DFT results

silicon (001) (clean, 2x1 reconstruction), band of the Ge-H stretch of GeH bonded to three Si (one mode per cell) at the reacting site after the step SiH2Cl2(g) → SiHCl2* + H* (at neighbouring atoms of two dimers in one row (bare Ge and bare Ge)), lateral cell size 2.4 nm²
functional: DFT-PBEsol
remark: not checked against measurements; the product may have lower forms; rough, from few k-points
infrared intensity (per cell, summed over both in-plane directions): 50 km/mol

hydroxylated (101) face of α-cristobalite SiO2 with 4.9 OH nm⁻² present as single silanols, band of the O-H stretch of weakly hydrogen-bonded OH bonded to Si (one mode per cell) at the reacting site after the step O-H* + HfCp(NMe2)3 → O-Hf(C5H5)(NMe2)2* + HNMe2, lateral cell size 1.6 nm²
functional: r2SCAN+rVV10
remark: not checked against measurements; the product may have lower forms
infrared intensity (per cell, field normal to the surface): 0.2 km/mol